W–N bond cleavage in WO₂(OH)-NHWO₂OH (a cluster model of an oxidized tungsten nitride surface) by HCl in aqueous solution, 3 additional explicit water molecules, 1 M preassociated etchant, incoming ligand binds to the metal first by ωB97M-V/SMD//B3LYP-D4 (remark: this method missed its lab check; includes the metal's uptake of water; the metal may hold too few waters; forms with a further bridge, which can be much lower, were left out) -> electronic energy of the reactant complex relative to the isolated reactants -127.8 kJ mol⁻¹, electronic energy of the W–Cl bond-forming first transition state with respect to the separated reactants -110.1 kJ mol⁻¹, INT electronic energy vs. separated reactants (non-water ligand added to metal, target bond unbroken) -139.1 kJ mol⁻¹, second-step (W–N bond scission) transition-state electronic energy relative to the reactants at infinite separation -107.9 kJ mol⁻¹, ΔEel(separated reactants → product complex) -182.2 kJ mol⁻¹
the aqueous cleavage of the Si-Ge bond of SiH2(GeH3)-GeH3 (a cluster model of SiGe) by HF2⁻, 6 further explicit waters, etchant at 1 mol/L, associative path by ωB97M-V/SMD//B3LYP-D4 (remark: this method missed its lab check) -> electronic energy of the reactant complex relative to the isolated reactants -11.0 kJ mol⁻¹, electronic energy of the Si–F bond-forming first transition state with respect to the separated reactants 18.6 kJ mol⁻¹, electronic energy of the first intermediate (adduct) relative to the separated reactants 15.1 kJ mol⁻¹, ΔE_elec of INT2 (bond broken, new group on the center) vs. separated reactants 33.9 kJ mol⁻¹, electronic energy of INT3 with respect to the isolated reactants, scissile bond broken and a new group attached to the central atom 31.3 kJ mol⁻¹, ΔE_elec of hydrogen-transfer TS4 relative to infinitely separated reactants 27.3 kJ mol⁻¹